Computed values

| compound | symmetry | method | result |
|---|---|---|---|
| LaN3 | C2/m | DFT-r2SCAN | density ρ 4.31 g/cc; energy above the convex hull of competing phases 99 meV/atom; cohesion energy 5.26 eV/atom; electronic density of states at the Fermi level N(EF) 0.49 per eV per atom |
| SnSrP₂Se₆ | P2₁ | DFT-HSE06 | calculated direct gap Eg^dir 2.76 eV |
| Ta₃Sb | Pm3̄n | DFT-PBEsol | ω_log 14.1 meV; λep⟨(ħω)²⟩ 83 meV² |
| RbZnScTe3 | Cmcm | r²SCAN+rVV10 | density ρ 5.04 g/cc; energy above the convex hull of competing phases -13 meV/atom; cohesion energy 3.55 eV/atom |
| PdTa2Se5 | Cmcm | r²SCAN+rVV10 | formation energy from the elements -0.79 eV/atom |
| Li10PbSi2O10 | C2/m | DFT-r2SCAN | volume 9.8 Å³/atom |
| PbUO4 | R-3m | DFT-HSE06 | calculated bandgap energy 3.09 eV |
| TcScB₂ | Pnma | DFT-r2SCAN | modulus of volume elasticity 216 GPa; G-modulus 139 GPa; elastic modulus (E) 343 GPa |
| Hg₂SrK | Fm3̄m | DFT-r2SCAN | formation energy from the elements -0.32 eV/atom |
| tetragonal RbCrF3 perovskite | I4/mcm | DFT-HSE06 | calculated direct gap Eg^dir 3.95 eV |
| BaLiAs | P6₃/mmc | r²SCAN+rVV10 | net spin moment 0.00 Bohr magnetons per atom |
| potassium tellurite | P3̄ | r²SCAN+rVV10 | electron effective mass in the lightest direction 1.09 m₀; electron effective mass in the heaviest direction 1.72 m₀; conduction-band density of states effective mass 1.91 m₀; energy separation to the next conduction band at the CBM 1.17 eV; minimum energy separation to the next conduction band for states near the CBM 0.76 eV; energy separation between the CBM and the opposite-spin conduction band edge 0.00 eV |